Simulation summary

Compound & Symmetry & Case & Theory & Remark & Formation energy [eV/atom] & lab value \\
\hline
C₁₄H₂₀AgF₁₂N₂O₂ & P2/c, no. 13 & - & r²SCAN+D4 & - & -0.73 & - \\
EuPtAl₂ & R3̄m, no. 166 & - & DFT (PBEsol) & - & -0.77 & - \\
Cd2HgZnSe4 & Imm2 & - & DFT (PBEsol) & - & -0.48 & - \\
Ti6PtIn & Pm-3 & - & MACE-MPA-0 (machine-learned potential) & - & -0.38 & - \\
Ti₃Pt₂NiSi₃ & Cm, no. 8 & - & HSE06 hybrid DFT & - & -1.00 & - \\
LaY₄ & R3̄m, no. 166 & - & HSE06 hybrid DFT & - & 0.05 & - \\
Ni₇Cd & Fm3̄m, no. 225 & - & r2SCAN meta-GGA & doubtful: it includes the strain energy of another functional's geometry & 0.13 & - \\
Au₂Al & P6₃/mmc, no. 194 & - & RPA@r²SCAN & - & -0.27 & Au2Al (phase not stated): formation enthalpy -25 kcal/mol (298 K) \\
ZnV₂Se₄ & C2/m, no. 12 & - & DFT (PBEsol) & - & -0.66 & - \\
CoRh₃As₄S₄ & R3, no. 146 & - & r2SCAN meta-GGA & - & -0.67 & - \\
FrCs2Ag3Sb2 & R-3m & - & BEEF-vdW & - & -0.37 & - \\
ErPt2Zn3 & P6/mmm & - & DFT (PBEsol) & doubtful: the run may have ended in a false, metastable or unconverged electronic or spin state & -0.64 & - \\
Mo₃VS₈ & Imm2, no. 44 & - & PET-OMAD-S (machine-learned potential) & doubtful: it includes the strain energy of another functional's geometry & -0.98 & - \\
Ta5Nb5Mn2 & Pmm2 & Pmm2 order with 41% unlike pairs & r2SCAN meta-GGA & - & 0.05 & - \\
CaMg₂CdSe₄ & Fmmm, no. 69 & - & MACE-MPA-0 (machine-learned potential) & - & -1.21 & - \\
Sr₂Cu₂HgO₂Se₂ & I4/mmm, no. 139 & - & MACE-MPA-0 (machine-learned potential) & - & -1.17 & - \\
ordered W₃Te₀.₅S₁.₅ & Amm2, no. 38 & - & r²SCAN+rVV10 & - & 0.05 & - \\
RuN3O3Br & P63mc & - & DFT-LDA & doubtful: it includes the strain energy of another functional's geometry & -0.37 & - \\
Pb₂CdSeO₆ & Fm3̄m, no. 225 & - & SCAN & - & -1.00 & - \\
HgGe₂O₅ & P1̄, no. 2 & - & PBEsol+D3(BJ) & doubtful: it includes the strain energy of another functional's geometry & -1.40 & - \\
InB₃N₂As₂ & Pmm2, no. 25 & - & LAK & doubtful: it includes the strain energy of another functional's geometry & 0.27 & - \\
Ca2Al3Ga5 & C222 & - & r2SCAN meta-GGA & - & -0.41 & - \\
MnNi2Al3 & P4/mmm & - & r2SCAN meta-GGA & not the ground state; doubtful & -0.56 & - \\
nickel monogermanide (NiGe) & I4/mmm, no. 139 & - & DFT-LDA & - & -0.24 & - \\